First-principles data

Compound & Space group & Functional & Mass density [g/cm^3] & Average nearest-neighbor distance [Å] & Lattice parameter a [Å] & Lattice constant c [Å] & Average Au-site bond length (6 nearest neighbors) [Å] \\
\hline
intermetallic La$_{2}$Rh$_{3}$Au & R$\bar{3}$m, rhombohedral & r2SCAN meta-GGA & 11.15 & 2.872 & 5.537 & 13.18 & 2.717 \\